rev-vdW-DF2 gives Ti<sub>2</sub>NbRu<sub>6</sub>Al<sub>3</sub>(10-10) (space group P-3m1, No. 164) (thickness t = 11.1 Å) a work function of 4.41 eV.
GGA-PBEsol predicts that a thin film exposing the (010) face of InPd<sub>4</sub>Sb<sub>3</sub> (film thickness ~11 Å, plane indexed on the ordered lattice, P replacing the outermost Sb atoms) has a work function of 4.96 eV.